Compound & Space group & Case & Theory & Result \\
\hline
YSc4N5 & R-3m, No. 166 & uniaxial strain ε = -1% along [0001] & MACE-MPA-0+D3(BJ) (machine-learned potential) & atomic volume 12 Å3/atom \\
La2NiIn5Ga5 & I-4m2, No. 119 & - & optB86b-vdW & density of states within about 0.4 eV of the Fermi energy 0.393 states/eV per atom \\
Ti4CrN3 & P63/mmc & - & PET-OMat-S (machine-learned potential) & elastic stiffness coefficient c44 74.90 GPa; isotropic Poisson ratio (VRH) 0.300; isotropic aggregate V_P 7.957 km/s; transverse sound velocity v_t of the polycrystalline aggregate 4.253 km/s; Debye temperature derived from elastic moduli 633.4 K \\
Cu2ZnSnS4 & I-42m & +0.8% uniaxial strain along [001] & MACE-MPA-0+D3(BJ) (machine-learned potential) & strain-induced change in total energy 0.160 meV per atom; σ (uniaxial, tension positive) 0.322 GPa \\